LAK on r²SCAN geometries run on low-density amorphous InGaZnO4 (4.75 g/cm³), O atom (bonded to 2 In and 1 Ga at 1.90 to 2.07 Å), melt-quench model no. 8, without defects (remark: such values missed their lab check; a learned potential made the glass) finished: ¹⁷O quadrupolar coupling constant C_Q = 4.94 MHz